Computed values

Calculations on Pd substituting for Al in w-aluminum nitride (charge -1, spin 1, about Cs symmetry, nucleus: N with 3 Al at 1.81 to 1.85 Å and 1 Pd at 2.14 Å, 2.14 Å from the atom with the most spin, mean of 2 alike) with HSE yield a ¹⁴N Fermi contact hyperfine constant of 3.80 MHz, a dipolar hyperfine coupling T of ¹⁴N (A∥ = A_iso + 2T) of 2.29 MHz, a quadrupolar coupling constant C_Q for nitrogen-14 of 1.06 MHz, an electric field gradient asymmetry parameter of 0.38, a Voronoi spin population of the atom of 0.116 electrons and a PAW-sphere s spin population of the atom of 0.004 electrons.

With r2SCAN on HSE06 geometries, we obtain for Sc substituting for Ga complexed with Ca substituting for Ga in wurtzite gallium nitride [P6₃mc, No. 186] (charge +1, spin 1, about Cs symmetry, nucleus: N with 3 Ga at 1.96 to 1.99 Å and 1 Ca at 2.25 Å, with the most spin, mean of 2 alike) (remark: in a test radical the isotropic part was over 25% off the all-electron value) a ¹⁴N Fermi contact hyperfine constant of 19.3 MHz and a dipolar hyperfine coupling T of ¹⁴N (A∥ = A_iso + 2T) of 14.1 MHz.